Simulation summary

## RhPt3 in I4/mmm
DFT-r2SCAN results
ρ: 19.07 g/cm^3
formation energy ΔEcp relative to the most competing phases: -2 meV atom⁻¹
E_coh: 5.65 eV/atom
total density of states (TDOS) at EF: 1.27 per eV per atom